Simulation summary

formula & space group & case & method & remark & result \\
\hline
TiNF$_2$ + H → TiNF + HF reaction with all species adsorbed on N/Ti-terminated TiN(100) & - & - & r²SCAN+rVV10//rev-vdW-DF2 & the same calculation in rev-vdW-DF2 missed its lab check; freeing the products takes more than this barrier; a reactant or product has no intact minimum & activation energy E$_a$ (reference: reactants adsorbed separately) 2.35 eV \\
HfF$_4$ surface with (100) orientation & - & reaction Hf(C2H5)2* + F* + C2H6(g) → Hf(C2H5)3* + HF(g) at a top Hf atom (originally bonded to 6 F), surface area of 1.52 nm² per cell & HSE06-D3(BJ)//r²SCAN+rVV10 & not checked against measurements & energy of reaction for ligand uptake 2.95 eV \\
4H-SiC & - & interstitial B ($\mathrm{B_{i}}$) diffusion, path: the lowest for long-range travel within one plane, charge +1 & r2SCAN & not checked against measurements & E$_m$(ΔV/V$_0$ = -1.5%, hydrostatic strain) 1.169 eV; E$_m$(ΔV/V$_0$ = +1.5%, hydrostatic strain) 0.844 eV; E$_m$ at -2% biaxial (001) in-plane strain 1.248 eV; E$_m$ at +2% biaxial (001) in-plane strain 0.768 eV; activation energy for migration in the most favorable orientation, uniaxially stressed along [100] to -1% strain 1.022 eV; activation energy for migration in the most favorable orientation, uniaxially stressed along [100] to +1% strain 0.907 eV \\
β-Si$_3$N$_4$(0001) (NH$_2$: 6.0 nm⁻², NH: 6.0 nm⁻²) & - & gain peak (mostly the antisymmetric C-H stretch of CH3 bonded to Si) in the infrared difference spectrum (after less before, reacting groups only, field normal to the surface, 20 cm-1 line width) of the step N-H* + SiMe3Cl → N-SiMe2Cl* + CH4, in-plane cell area of 1.5 nm² & r²SCAN+rVV10 & not checked against measurements; the product may have lower forms & IR intensity gain per cell, expressed as a single line of equal peak height 6.9 km/mol \\
substitutional Mo at a top-layer Al site of the Al-terminated θ-CuAl$_2$(001) surface & - & off-site relaxation of Mo & BEEF-vdW on rescaled rev-vdW-DF2 geometries & the same calculation in rev-vdW-DF2 missed its lab check on pure metals; run without spin, though it may be magnetic & energy to replace one aluminum atom with molybdenum using the elemental solids as reservoirs 1.07 eV; segregation energy relative to the equivalent site 4.7 Å below the surface (negative if this site is favored) 0.45 eV \\
CH3C(O)NCH adsorbed on Ir(111) & - & - & rev-vdW-DF2 & - & C-O bond length of the adsorbed species 1.26 Å \\
rhombohedral LaAlO$_3$ & - & interstitial N ($\mathrm{N_{i}}$) diffusion, path: the lowest for long-range travel, charge -1 & HSE06 & rough, as the host's stress is far from linear; a rival form or path lies close; not checked against measurements & minimum eigenvalue of ΔP$_{ij}$ = P$_{ij}$(saddle) − ⟨P$_{ij}$(ground state)⟩, averaged over orientations, P being the elastic dipole tensor (positive for expansion) -10.1 eV; middle eigenvalue of ΔP = P$_{saddle}$ − ⟨P$_{ground}$ state⟩, with ⟨ ⟩ the average over orientations (positive for lattice expansion) 5.0 eV; maximum eigenvalue of the elastic dipole difference P$_{saddle}$ − ⟨P$_{gs}$⟩, with ⟨ ⟩ the average over orientations (positive = expansive) 11.6 eV \\
(10-10) 180° domain wall in wurtzite Al$_{0.574}$Mg$_{0.213}$Zr$_{0.213}$N & - & zigzag-type IDB*, one random solid-solution snapshot, N = 216 sites & r²SCAN+rVV10 & not checked against measurements & DW energy 178 mJ/m² \\
K$_2$Hg$_7$ & #164 & r²SCAN geometry & LAK + Boltzmann transport with a constant mean free path & the same calculation in r2SCAN missed its lab check & weak-field ordinary Hall coefficient at 295 K with the magnetic field along the a axis -3.69 ×10⁻¹⁰ m³/C; R$_H$ (ordinary, B → 0, B ∥ c, T = 295 K, negative if electron-like) 4.03 ×10⁻¹⁰ m³/C; directionally averaged low-field Hall coefficient R$_0$ at T = 295 K -1.11 ×10⁻¹⁰ m³/C \\
short-circuited Pt(001)/PbTiO$_3$(001)/Pt(001) capacitor with a tetragonal P4mm film & - & 17 cation planes thick, ending in PbO, fcc Pt strained to fit the film, abrupt single-domain model & PBEsol on r²SCAN+rVV10 geometries & the same calculation in HSE06 missed its lab check & electron Schottky barrier height with polarization pointing away from the interface 1.09 eV; electron Schottky barrier height with polarization pointing toward the interface 0.72 eV; φ$_{Bp}$ at the interface where P points from the electrode into the film 0.60 eV; E$_F$ − E$_V$ at the interface that the polarisation points towards 0.97 eV \\
RbAu$_3$Ga$_2$ & #62 & relaxed using the r2SCAN functional, b the shortest axis and a the longest & LAK + Boltzmann transport with a constant mean free path & not checked against measurements & transverse Lorentz-force magnetoresistance Δρ/ρ (mean over three axes, B × MFP = 100 T nm) 3.1 %; transverse Lorentz-force magnetoresistance Δρ/ρ (mean over three axes, B × MFP = 1000 T nm) 67 %; orbital Δρ/ρ (B ∥ I, three-axis average, Bℓ = 100 T nm) 1.9 %; orbital Δρ/ρ (B ∥ I, three-axis average, Bℓ = 1000 T nm) 27 % \\
amorphous In$_2$O$_3$ & - & O atom (of a hydroxyl; neighbours In at 2.16 Å (which has 5 O), In at 2.33 Å (5 O), In at 2.34 Å (6 O); H at 0.967 Å; 0.97 Å from the defect) at interstitial H (charge +1; as a hydroxyl; nearest metals In at 2.7 Å, In at 2.7 Å, In at 2.7 Å, In at 2.8 Å and In at 2.9 Å) & LAK ΔSCF on r²SCAN geometries & a learned potential made the glass; without the cell's charged background, about 0.2 eV higher per unit of positive charge & XPS chemical shift ΔE$_b$ of the O 1s level relative to its mean in the defect-free film 1.65 eV \\
bare Ru(0001) & - & reaction Ru(tmm)(CO)3 → C7H5O3Ru* + H* (by C-H scission; Ru(tmm)(CO)3 = tricarbonyl(trimethylenemethane)ruthenium) at a full inhibitor layer of butanal (bound by butanal → C4H7O* + ½ H2; 3.8 per nm²), 1.57 nm² cell & r²SCAN+rVV10 & the inhibitors move aside, over an unknown barrier & d$_{TS}$(C–H), reacting atoms 1.50 Å; d$_{TS}$(H–Ru), reacting atoms 1.66 Å; d$_{TS}$(C–Ru), reacting atoms 2.32 Å \\
elementary step NH$_3$* + O* → NH$_2$* + OH* on Mo(110) & - & - & harmonic transition-state theory on rev-vdW-DF2 & this method missed its lab check on barriers; the barrier may be too low, as DFT didn't follow the whole path; a lower minimum lies just before the saddle & log10 k$_{fwd}$ (s⁻¹ per site, unit coverages) at 200 °C 3.1; log10 k$_{fwd}$ (s⁻¹ per site, unit coverages) at 300 °C 4.7; log10 k$_{fwd}$ (s⁻¹ per site, unit coverages) at 400 °C 5.8 \\
β-Ga$_2$O$_3$ & #12 & $\mathrm{H_{i}}$–$\mathrm{O_{i}}$ complex, most stable geometry for each charge state & r2SCAN & not checked against measurements & lowest of the three principal elastic dipole components, charge -1, Fermi level pinned to the VBM (positive = lattice dilation) 14.3 eV; middle principal elastic dipole moment at charge -1, Fermi level at VBM (sign convention: positive expands the crystal) 19.4 eV; most positive principal value of the elastic dipole tensor for charge state -1, Fermi level pinned at the VBM (positive for an expansive defect) 21.0 eV \\
AuAl & #11 & point defect $\mathrm{V_{Au}}$, lattice parameter β = 92 deg & PBEsol + transition-state theory with r²SCAN vibrations & the same calculation in r2SCAN missed its lab check on diffusion in compounds; a lower path may exist; the path runs obliquely to this direction & log₁₀(D$_{def}$/(cm² s⁻¹)) at 300 °C across (100) -12.7 \\